DFT results

Crystal; Symmetry; Case; Theory; Remark; Result; experimental value
ScInN2; P4/mmm, No. 123; (110) face, film thickness 6.8 Å; DFT (PBEsol); -; "mean distance to the nearest neighbour 2.223 Å; distance between the film's outermost nuclei 4.614 Å; shortest distance between two atoms 2.168 Å"; -
InGaAl2O6; P-3m1; -; HSE06@PBE; -; theoretical band gap 4.38 eV; -
YBiI6; R3, No. 146; -; DFT-LDA; without LO-TO splitting; highest zone-center phonon 178 cm⁻¹; -
orthorhombic strontium hafnium oxide; Pnma, No. 62; (100) face, film thickness 5.8 Å; r2SCAN+D3(BJ)-ATM; -; electron affinity 1.44 eV; -
TiTaSi2; Immm; (100) surface, 8.9 Å film; r2SCAN meta-GGA; -; theoretical band gap 0.00 eV; -
Ni6AuCu2Sn3; P-3m1, No. 164; (10-10) face, film thickness 10.9 Å; DFT (PBEsol); -; work function 4.65 eV; -
V2SnPtS4Se4; -; 2D sheet; PW91; doubtful: it includes the strain energy of another functional's geometry; formation energy -0.49 eV per atom; -
metallic silver; -; (001)-cut slab, with a thickness of about 8 Å; DFT (PBEsol); -; "lattice constant a 2.865 Å; mean distance to the nearest neighbour 2.842 Å; height between the outermost atoms 6.027 Å"; -
Li3Cl2Br; Immm, No. 71; -; DFT (PBEsol); -; static dielectric constant 14.2; -
antifluorite dilithium sulfide; -; (110) face, film thickness 4.0 Å; r2SCAN meta-GGA; -; ionization energy 5.44 eV; -
Sn2SSe; R-3m; -; r2SCAN meta-GGA; doubtful: it includes the strain energy of another functional's geometry; formation energy -0.41 eV per atom; -
Hf3Zr2N5; C2/m; neutral N interstitial, 30-atom cell, from the pure elements; r2SCAN+SOC; doubtful: it includes the strain energy of another functional's geometry; formation energy 2.37 eV; -
α-disodium disulfide; -; (10-10) face, film thickness 4.4 Å; PBE0@PBE; -; theoretical band gap 3.02 eV; -
Ti2SeS; P-6m2, No. 187; (11-20) face, film thickness 8.2 Å; PET-OMat-S (machine-learned potential); -; surface energy 0.92 J/m²; -
hexagonal diamond Sn; P63/mmc; (10-10) surface, 4.0 Å film, hydrogen-capped; DFT (PBEsol); -; theoretical band gap 1.21 eV; bulk Sn (α (gray tin)): band gap 0.0 eV
SiGe; Imm2; (010) surface, 6.5 Å film, hydrogen-capped; DFT (PBE); -; electron affinity 3.75 eV; -
silicon monophosphide; -; 2D sheet; r2SCAN meta-GGA; -; "mean distance to the nearest neighbour 2.262 Å; height between the outermost atoms 4.665 Å; lattice constant a 3.520 Å; lattice constant b 20.47 Å; mean distance from Si to its 4 nearest neighbours 2.287 Å"; -
NiO; R-3m; neutral Li interstitial, 28-atom cell; DFT (PBEsol); doubtful: the moment doesn't fit the electron count, so bands are partly filled on this k-mesh; "net spin moment of the cell 0.813 μB; largest spin moment on one atom 1.243 μB"; -
YGa2; P6/mmm; Sn substituting for Ga, 25% Sn; optB86b-vdW; -; density of states within about 0.4 eV of the Fermi level 0.358 states/eV per atom; -
tetragonal barium dioxide; I4/mmm, No. 139; -; optB86b-vdW; -; theoretical band gap 2.32 eV; -
aluminium antimonide; -; (110) face, film thickness 8.7 Å; DFT (PBEsol); -; "mean distance to the nearest neighbour 2.652 Å; distance between the film's outermost nuclei 7.105 Å; shortest distance between two atoms 2.642 Å"; -
Cu2InGaO4; P-3m1, No. 164; neutral In monovacancy, periodic cell with 32 atoms; PBE+D3(BJ); -; "theoretical widest gap near the Fermi level 0.285 eV; theoretical gap between filled and empty levels 0.000 eV"; -
SnSi4C3Ge2; R3m, No. 160; (11-20) face, film thickness 3.5 Å; DFT (PBE); -; "mean distance to the nearest neighbour 1.984 Å; distance between the film's outermost nuclei 2.955 Å; shortest distance between two atoms 1.766 Å"; -
Cd3ZnSe4; P-43m; S substituting for Se, 1 in 16; DFT (PBEsol); -; "lattice constant a 5.956 Å; mean distance from the doped site to its 4 nearest neighbours 2.492 Å; change in volume per atom -0.852 %"; -
AlInGa6Sb8; F-43m, No. 216; -; r2SCAN meta-GGA; -; volume 29.7 Å³ per atom; -
α-quartz silicon(IV) oxide; -; neutral O monovacancy, periodic cell with 27 atoms; DFT (PBE); -; "mean outward shift of the defect site's first shell of neighbours -0.332 Å; largest shift of a host atom 0.671 Å"; -
MoSi2-type Ti2Zn; I4/mmm, No. 139; -; MACE-MPA-0 (machine-learned potential); doubtful: it relaxed to a cell whose proportions differ from the given one's by over 8%; volume 16.2 Å³ per atom; -
HfZr3Nb2N6; P-6m2; -; r2SCAN meta-GGA; -; "lattice constant a 3.097 Å; lattice constant c 16.57 Å"; -
In5P4Sb; R3m; -; DFT (PBEsol); -; bulk modulus 59 GPa; -
Ga3AlAsSb3; R3m; neutral Al-on-Sb antisite (site 2 of 3), 32-atom cell, from the pure elements; DFT (PBEsol); doubtful; formation energy 1.33 eV; -
BiSeCl; Pnma; (010) surface, 6.2 Å film; DFT (PBE); -; electron affinity 4.26 eV; -
WMo; Cmmm; (100) surface, 9.4 Å film; DFT (PBEsol); -; surface energy 3.96 J/m²; -